HfTi2Nb3C6 [C2/m] by GGA-PBEsol -> mean distance from C to its 6 nearest neighbours 2.215 Å
orthorhombic HfZr3C2N2 [Cmmm] by GGA-PBE -> mean distance from C to its 6 nearest neighbours 2.320 Å
triclinic Ta4Nb2C2N [P1] by GGA-PBEsol -> mean distance from C to its 6 nearest neighbours 2.168 Å
triclinic Ta5NbC2N [P1] by GGA-PBE -> mean distance from C to its 6 nearest neighbours 2.184 Å
monoclinic Zr2Nb3C2N3 [Cm] by GGA-PBEsol -> mean distance from C to its 6 nearest neighbours 2.239 Å
Ta2V2C3N [Fmm2] by GGA-PBE -> mean distance from C to its 6 nearest neighbours 2.193 Å
Hf2Nb4B3C2 [C2] by GGA-PBE -> mean distance from C to its 6 nearest neighbours 2.268 Å, mean distance from B to its 6 nearest neighbours 2.305 Å